Calculated properties

With r2SCAN ΔSCF on r2SCAN+rVV10 geometries, we obtain for a surface Zr atom (bonded to 6 O, and to N of the adsorbate; 0.8 Å below the adsorbate-free surface's top heavy atom; one of 2 alike) beside intact adsorbed Hf(NEtMe)4 on ZrO2(-111) (monoclinic, clean surface) (adsorbed at an areal density of 0.75/nm²) (remark: its lab check passed, but had no case like this; less sure for a transition metal in a compound) a ΔBE(Zr 3d5/2) vs. the substrate peak of -0.30 eV, a Zr 3d5/2 CLS in the initial-state approximation, relative to the substrate peak of -0.24 eV and a final-state relaxation term in BE(Zr 3d5/2) − BE(substrate Zr 3d5/2) of -0.06 eV.